Simulation summary

According to PBEsol, Ca8Pd3Au3Zn2 (Fmm2, No. 42) has a near-Fermi-level density of states (DOS, window half-width ≈ 0.4 eV) of 0.497 states/eV per atom and an excess enthalpy over a mechanical mixture of Pmm2 Ca4Au3Zn and Pmm2 Ca4Pd3Zn of -8.938 meV/atom.

At the HSE06 level, ordered CsCuS0.5Se0.5 (Amm2, No. 38) shows a unit cell dimension a of 5.234 Å, a cell length b of 5.448 Å, a cell length c of 15.27 Å, a mass density of 3.843 g/cm³, a ⟨d_NN⟩ of 2.657 Å and a separation of the closest pair of atoms of 2.159 Å.

According to HSE06, Sn_S (site 1 of 3) in AgCu2PS4 (Pmn2_1, No. 31) (1 of 16 replaced) has a computed max. energy gap near E_F of 0.685 eV and a computed energy of the lowest unoccupied state relative to the highest occupied state of 0.527 eV.

According to PBEsol, the (110) facet of ScHfCuGa (F-43m, No. 216) (4.6 Å thick film) has a magnetization M of 0.00 μ_B/atom.

At the SOGGA level, Sc6Ir3RhCu2 (Cm, No. 8) shows a computed bandgap of 0.00 eV.

At the HSE06 level, Mg2Zr2PdPt3 (Imm2, No. 44) shows a mean atomic volume of 17.8 Å³ per atom.

At the HSEsol level, the (100) facet of SrPdAl3 (I4mm, No. 107) (6.5 Å thick film) shows a computed bandgap of 0.00 eV.

According to HSE06, the (100) facet of ordered Mg0.4Zn0.6S0.8Se0.2 (Imm2, No. 44) (7.8 Å thick film) has an electron affinity (EA) of 3.15 eV.

At the LDA level, Cl_i^{0} in CsClF2 (C2/m, No. 12) (32 atoms/cell) shows a total spin magnetic moment of the cell of 1 Bohr magnetons and a largest atomic spin magnetic moment of 0.585 Bohr magnetons.

At the HSE06 level, Y_Pt^{0} in MgYPt2 (Fm-3m, No. 225) (32 atoms/cell) shows a near-Fermi-level density of states (DOS, window half-width ≈ 0.4 eV) of 0.394 states/eV per atom.

According to PET-OMat-S (machine-learned potential), Va_Sn^{0} in CaIrSn (P31m, No. 157) (27-atom supercell, referenced to the pure elements) has a formation enthalpy of 2.32 eV.

According to LDA, Va_F^{0} in Na3MoO3F3 (R3, No. 146) (30 atoms/cell) has a computed max. energy gap near E_F of 3.063 eV and a computed energy of the lowest unoccupied state relative to the highest occupied state of 0.000 eV.

According to HSE06, N_O (site 3 of 7) in La2Zr2GeO9 (C2/m, No. 12) (1 of 18 replaced) has an energy of substitution of 5.03 eV.

According to HSE06, the (10-10) facet of Zr3Ir2AuAl3 (P-62m, No. 189) (18.9 Å thick film) has a near-Fermi-level density of states (DOS, window half-width ≈ 0.2 eV) of 0.320 states/eV per atom.

At the BEEF-vdW level, NbSi7N8O4 (P1) (far pair) (remark: doubtful: it includes the strain energy of another functional's geometry) shows an E_int of the pair (< 0 for attraction) of -0.431 eV.

At the r2SCAN level, the (001) facet of MoFe4 (I4/mmm, No. 139) (14.5 Å thick film) shows a work function φ of 3.83 eV.